formula & symmetry & system & theory & remark & top zone-centre optical mode [cm⁻¹] \\
\hline
PtNi$_{5}$ & P$\bar{6}$m2, No. 187 & -0.75% biaxial strain in the (0001) plane & MEAM (force field) & without LO-TO splitting & 293 \\
SrPdAu$_{4}$ & P$\bar{6}$m2, No. 187 & - & PET-OMat-S (machine-learned potential) & without LO-TO splitting & 176 \\